r2SCAN gives tetragonal PtFe2Cr (space group #139) an absorption of a small sphere in water (400 to 700 nm) of 9.6 μm²/μm³ and an absorption of a small sphere in water (700 to 1350 nm) of 4.0 μm²/μm³. r2SCAN gives orthorhombic GaTi4C2 (space group #63) an absorption of a small sphere in water (400 to 700 nm) of 13 μm²/μm³ and an absorption of a small sphere in water (700 to 1350 nm) of 5.9 μm²/μm³. r2SCAN gives tetragonal Ru4NdB4 (space group #142) an absorption of a small sphere in water (400 to 700 nm) of 12 μm²/μm³ and an absorption of a small sphere in water (700 to 1350 nm) of 3.4 μm²/μm³. r2SCAN gives tetragonal IrAsO4 (space group #109) an absorption of a small sphere in water (400 to 700 nm) of 7.6 μm²/μm³ and an absorption of a small sphere in water (700 to 1350 nm) of 6.2 μm²/μm³. r2SCAN predicts that hexagonal Al3NiCa3Ge2 (space group #189) has an absorption of a small sphere in water (400 to 700 nm) of 15 μm²/μm³ and an absorption of a small sphere in water (700 to 1350 nm) of 4.7 μm²/μm³. r2SCAN predicts that tetragonal RhMgSr (space group #139) has an absorption of a small sphere in water (400 to 700 nm) of 26 μm²/μm³ and an absorption of a small sphere in water (700 to 1350 nm) of 7.4 μm²/μm³. r2SCAN gives tetragonal PdMoZrHf (space group #99) an absorption of a small sphere in water (400 to 700 nm) of 12 μm²/μm³ and an absorption of a small sphere in water (700 to 1350 nm) of 4.8 μm²/μm³. r2SCAN predicts that CaScAu4Zn2 (space group R-3m) has an absorption of a small sphere in water (400 to 700 nm) of 29 μm²/μm³ and an absorption of a small sphere in water (700 to 1350 nm) of 3.6 μm²/μm³. r2SCAN predicts that hexagonal NiLaP (space group #194) has an absorption of a small sphere in water (400 to 700 nm) of 16 μm²/μm³ and an absorption of a small sphere in water (700 to 1350 nm) of 6.4 μm²/μm³. r2SCAN predicts that orthorhombic GaNi4B (space group #71) has an absorption of a small sphere in water (400 to 700 nm) of 24 μm²/μm³ and an absorption of a small sphere in water (700 to 1350 nm) of 4.6 μm²/μm³. r2SCAN gives hexagonal Ga3CuLa2 (space group #187) an absorption of a small sphere in water (400 to 700 nm) of 19 μm²/μm³ and an absorption of a small sphere in water (700 to 1350 nm) of 6.6 μm²/μm³. r2SCAN gives hexagonal ReCeH9 (space group #194) an absorption of a small sphere in water (400 to 700 nm) of 4.1 μm²/μm³ and an absorption of a small sphere in water (700 to 1350 nm) of 10 μm²/μm³. r2SCAN gives MoPt3Zn2 (space group P4/mmm) an absorption of a small sphere in water (400 to 700 nm) of 14 μm²/μm³ and an absorption of a small sphere in water (700 to 1350 nm) of 4.2 μm²/μm³. r2SCAN predicts that NbPd14Zn (space group P4/mmm) has an absorption of a small sphere in water (400 to 700 nm) of 13 μm²/μm³ and an absorption of a small sphere in water (700 to 1350 nm) of 3.1 μm²/μm³. r2SCAN gives rhombohedral Mo2TaTi2 (space group #166) an absorption of a small sphere in water (400 to 700 nm) of 11 μm²/μm³ and an absorption of a small sphere in water (700 to 1350 nm) of 4.3 μm²/μm³. r2SCAN gives cubic BiAuZr6 (space group #200) an absorption of a small sphere in water (400 to 700 nm) of 18 μm²/μm³ and an absorption of a small sphere in water (700 to 1350 nm) of 2.9 μm²/μm³.